Compound & System & Method & Remark & Result \\
\hline
the aqueous equilibrium [Ru(C2H3O2)(H2O)5]⁺ + C2H3O2⁻ ⇌ [Ru(C2H3O2)2(H2O)4] + H2O & ligand, in any protonation state: acetate & ωB97M-V/SMD//B3LYP-D4 with 12 explicit outer waters plus a DLPNO-CCSD(T) correction found without them & the same calculation in ωB97M-V/SMD missed its lab check; the method's mean absolute error on like measurements is 2.3 log units & log K for binding at 25 °C 5.2 \\
reaction [Au(NO$_3$)(H$_2$O)$_3$]²⁺ + NO$_3$⁻ ⇌ [Au(NO$_3$)$_2$(H$_2$O)$_2$]⁺ + H$_2$O in aqueous solution & ligand, in any protonation state: nitrate & r2SCAN-D4/SMD//B3LYP-D4 with 12 explicit outer waters & the same calculation in ωB97M-V/SMD missed its lab check; the method's mean absolute error on like measurements is 2.9 log units & log K for binding at 25 °C 2.2 \\
aqueous-phase ligand exchange equilibrium [Rh(NH$_3$)$_3$(H$_2$O)$_3$]³⁺ + NH$_3$ ⇄ [Rh(NH$_3$)$_4$(H$_2$O)$_2$]³⁺ + H$_2$O & - & ωB97M-V/SMD//B3LYP-D4 with 12 explicit outer waters & this method missed its lab check; the method's mean absolute error on like measurements is 2.5 log units & log K for binding at 25 °C 10.2; standard molar Gibbs energy of reaction at 25 °C -58.0 kJ/mol \\
the aqueous equilibrium [Sc(H2O)7]³⁺ + Br⁻ ⇌ [ScBr(H2O)5]²⁺ + 2 H2O & - & r2SCAN-D4/SMD//B3LYP-D4 with no outer waters & the same calculation in ωB97M-V/SMD missed its lab check; the method's mean absolute error on like measurements is 10.1 log units & log K for binding at 25 °C 5.7 \\
addition of one C$_2$H$_4$NO$_2$⁻ ligand to [Cu(C$_2$H$_4$NO$_2$)(H$_2$O)$_4$]⁺ in water to form neutral [Cu(C$_2$H$_4$NO$_2$)$_2$(H$_2$O)$_2$] with loss of 2 H$_2$O & ligand, in any protonation state: glycinate & ωB97M-V/SMD//B3LYP-D4 with 12 explicit outer waters & this method missed its lab check; the method's mean absolute error on like measurements is 2.5 log units & log K for binding at 25 °C 9.2; standard molar Gibbs energy of reaction at 25 °C -52.7 kJ/mol \\
reaction of [Ce(H$_2$O)$_8$]³⁺ with C$_6$H$_8$N$_3$O$_2$⁻ in water to give [Ce(C$_6$H$_8$N$_3$O$_2$)(H$_2$O)$_7$]²⁺ and H$_2$O & ligand, in any protonation state: L-histidinate & PBE0-D3(BJ)/SMD//B3LYP-D4 with 12 explicit outer waters & the same calculation in ωB97M-V/SMD missed its lab check; the method's mean absolute error on like measurements is 3.3 log units & log K for binding at 25 °C 4.4 \\
complexation reaction [CuBr(H$_2$O)$_3$] + Br⁻ → [CuBr$_2$]⁻ + 3 H$_2$O in water & - & r2SCAN-D4/SMD//B3LYP-D4 with 12 explicit outer waters & the same calculation in ωB97M-V/SMD missed its lab check; the method's mean absolute error on like measurements is 2.9 log units & log K for binding at 25 °C 2.9 \\
the aqueous equilibrium [RhCl2(H2O)4]⁺ + Cl⁻ ⇌ [RhCl3(H2O)3] + H2O & - & ωB97M-V/SMD//B3LYP-D4 with no outer waters & this method missed its lab check; the method's mean absolute error on like measurements is 9.3 log units & log K for binding at 25 °C 10.2; standard molar Gibbs energy of reaction at 25 °C -58.3 kJ/mol \\
the aqueous equilibrium [Co(H2O)6]³⁺ + C3H4N2 ⇌ [Co(C3H4N2)(H2O)5]³⁺ + H2O & ligand, in any protonation state: imidazole & ωB97M-V/C-PCM//B3LYP-D4 with no outer waters & the same calculation in ωB97M-V/SMD missed its lab check; a species may have a lower form & log K for binding at 25 °C 14.6 \\
ligand exchange [Bi(NO$_3$)(H$_2$O)$_7$]²⁺ + NO$_3$⁻ ⇄ [Bi(NO$_3$)$_2$(H$_2$O)$_4$]⁺ + 3 H$_2$O in aqueous medium & ligand, in any protonation state: nitrate & ωB97M-V/SMD//B3LYP-D4 with 12 explicit outer waters plus a DLPNO-CCSD(T) correction found without them & the same calculation in ωB97M-V/SMD missed its lab check; the method's mean absolute error on like measurements is 2.3 log units; a species often fell apart among outer waters; a structure keeps a stray imaginary mode & log K for binding at 25 °C 5.9 \\
reaction of [V(H$_2$O)$_6$]³⁺ with C$_2$H$_3$O$_2$⁻ in water to give [V(C$_2$H$_4$O$_2$)(OH)(H$_2$O)$_4$]²⁺ and H$_2$O & ligand, in any protonation state: acetate & PBE0-D3(BJ)/SMD//B3LYP-D4 with no outer waters & the same calculation in ωB97M-V/SMD missed its lab check; the method's mean absolute error on like measurements is 10.0 log units & log K for binding at 25 °C 15.9 \\
reaction of [Ce(H$_2$O)$_8$]³⁺ with C$_2$H$_3$O$_3$⁻ in water to give [Ce(C$_2$H$_3$O$_3$)(H$_2$O)$_7$]²⁺ and H$_2$O & ligand, in any protonation state: glycolate & ωB97M-V/SMD//B3LYP-D4 with no outer waters & this method missed its lab check; the method's mean absolute error on like measurements is 9.3 log units & log K for binding at 25 °C 5.2; standard molar Gibbs energy of reaction at 25 °C -29.9 kJ/mol \\